r2SCAN meta-GGA predicts that a CuInSi4P4(110) slab in No. 1 has a surface energy of 1.03 J/m2.

r2SCAN+rVV10 predicts that the (10-14) surface of alpha-Hg in R-3m has a surface energy of 0.59 J/m2.

DFT (PBEsol) gives Ca5Ir2ICl in I4/mcm a volume of 26.5 Å³/atom.

r2SCAN meta-GGA predicts that BiCuBr4 in I41/a has a formation energy of -0.62 eV/atom.

DD-r2SCANH with spin-orbit coupling gives anhydrous carnotite (KUVO6) an excess of the least direct gap over the band gap by DD-r2SCANH of 0.00 eV.

HSE06 with spin-orbit coupling gives BiTaO4 in No. 52 an excess of the least direct gap over the band gap by HSE06 with spin-orbit coupling of 0.00 eV and a narrowing of HSE06's band gap by spin-orbit coupling of 0.28 eV.

r2SCAN meta-GGA gives a neutral vacancy on the nitrogen sublattice in Mn8AlSi7N16 in No. 81 (N-rich chemical potentials) a formation energy of 2.81 eV.

r2SCAN meta-GGA gives a LiZr2TaC2O2(0001) slab in No. 166 a surface energy of 0.77 J/m2.